Calculations on ordered GeS<sub>0.5</sub>Se<sub>0.25</sub>Te<sub>0.25</sub> [#11] with DFT (r2SCAN) (remark: doubtful: it includes the strain energy of another functional's geometry) yield an energy of formation of -0.09 eV/atom.
Calculations on P<sub>2</sub>WO<sub>8</sub> [#164] with DFT (r2SCAN) (remark: doubtful: it includes the strain energy of another functional's geometry) yield an energy of formation of -2.21 eV/atom.